Calculated properties

Formula, Space group, Case, Functional, Remark, Result
"Zr(NEtMe)4 adsorbed on TiN(111), with a full layer of O in the places of the next N", -, "not dissociated, surface concentration 0.68E14 cm-2", vdW-DF2, not checked against measurements; an idealized termination; a bond of the surface opens, E_ads (negative for stable adsorption) -2.45 eV
tetragonal (P42/nmc) HfO2 with La on 12.5% of the cation sites and compensating vacancies on 3.12% of the O sites, -, "stress-free, one quasi-random Hf28La4O62 cell", r²SCAN+rVV10, "not checked against measurements; the tetragonal cell is distorted, and is tetragonal only on average; nearer to cubic than to tetragonal", Hill-averaged bulk modulus 178 GPa; VRH shear modulus 61 GPa
hydroxylated m-HfO2(-111) slab with 2.3 singly coordinated and 2.3 bridge-bonded OH groups per nm² of surface, -, "surface Hf atom (bonded to 6 O, and to Cl of the adsorbate; 1.8 Å below the adsorbate-free surface's top heavy atom; one of 2 alike) beside the adsorbed product of the step O-H* + ZrCl4 → O-ZrCl3* + HCl, coverage 0.76 × 10¹⁴ cm⁻²", r²SCAN on r²SCAN+rVV10 geometries, the product may have lower forms, "Q_Bader of Hf (ground state) 2.65 e; net Bader charge of the core-ionized hafnium atom, core-hole charge included 2.77 e"
"dissociative attachment of a free electron to Ni(O)H (gas phase, products NiO⁻ and H)", -, -, ωB97M-V//ωB97X-D3(BJ), "not checked against measurements; unsure, as CCSD(T) disagrees; a ground state's spin is unsure", reaction threshold energy from thermochemistry at 0 K 0.79 eV
bare Ru(0001) surface, -, "AlCl3 adsorbed on a full inhibitor layer of aniline (bound by aniline → C6H6N* + ½ H2; 1.9 per nm²), less one molecule per cell,, 1.57 nm² slab cell, gas phase at 10 Pa", transition-state theory on r²SCAN+rVV10, not checked against measurements; with estimated vibrations, "lg θ_eq for molecular adsorption at 250 °C, with no reactions considered 0.0"
gaseous Ag(NH3), -, name: amminesilver, binary-encounter-Bethe (BEB) theory on Hartree-Fock orbitals with an ωB97M-V threshold, not checked against measurements; Hartree-Fock's electronic state may differ from DFT's, total electron ionization cross section at 50 eV 8.55 Å²; total electron ionization cross section at 70 eV 8.84 Å²; total electron ionization cross section at 100 eV 8.61 Å²; total electron ionization cross section at 200 eV 7.05 Å²; total electron ionization cross section at 500 eV 4.33 Å²; total electron ionization cross section at 1000 eV 2.68 Å²
"initially clean, siloxane-terminated α-quartz SiO2(0001) surface after adsorption of 2.8 HBr molecules per nm²", -, in-plane supercell area: 1.44 nm2, r²SCAN+rVV10, "a rebuilt layer, which a real surface needn't reach; from a provisional projection", "ICOHP(Br-Si), mean for added Br bonded to 1 Si -7.55 eV; avg. Br-Si bond order from ICOBI, added Br on 1 Si 0.96"
diamond cubic Si, Fd-3m, "interstitial H, charge +1, no free-carrier scattering, 1e20 defects/cm³", r²SCAN + T-matrix and Boltzmann transport, "this method missed its lab check on dopants that give free carriers; rough, as an atom is too loosely held to be harmonic", LTC at 300 K with a 20 nm boundary MFP 15.5 W/(m·K); LTC at 300 K with a 100 nm boundary MFP 34.8 W/(m·K); LTC at 300 K with a 1000 nm boundary MFP 65.2 W/(m·K)
rhenium atom replacing molybdenum next to a missing sulfur atom in a free-standing 2H-MoS2 monolayer, -, -, r²SCAN+rVV10, "a lower bound, as the guest's own compounds aren't counted; not checked against measurements", "defect formation energy in the neutral charge state, Mo-rich limit, hcp Re reference 2.66 eV; defect formation energy in the neutral charge state, S-rich limit, hcp Re reference 1.27 eV"
gas-phase dipolar dissociation e⁻ + AlCl2(PH3) → AlCl2⁻ + PH3⁺ + e⁻, -, -, PBE0-D3(BJ)//ωB97X-D3(BJ), not checked against measurements, reaction threshold energy from thermochemistry at 0 K 8.12 eV
a parallel bilayer of WS2 sliding from AbA BcB to AbA CaC stacking, -, "under a vertical pressure of 0.5 GPa, sites lettered from the bottom, anions in capitals", r²SCAN+rVV10, not checked against measurements, lattice constant set equal to that of the freestanding monolayer 3.173 Å; change in the electrostatic potential step (top vacuum minus bottom vacuum) 122.3 mV; switchable P_2D (half the absolute change in vertical dipole per area) 0.541 pC/m; activation energy for interlayer sliding 16.58 meV per unit cell; sliding energy barrier per unit area 1.901 meV/Å²; maximum interlayer shear stress 523 MPa
"Y,Ga-codoped polar orthorhombic (Pca2_1) Hf0.5Zr0.5O2 with Y on 6.25% and Ga on 6.25% of the cation sites and compensating vacancies on 3.12% of the O sites", -, "no applied stress, one quasirandom Hf14Zr14Y2Ga2O62 supercell, single-domain homogeneous reversal, Pbcm-mediated, O crossing from one side of the cation planes to the other", r²SCAN+rVV10, this method missed its lab check; real films switch at far lower fields, "intrinsic coercive field from the maximum slope of the switching path, forward 18.0 MV/cm; E_c,int from the path's maximum slope, backward direction 10.2 MV/cm"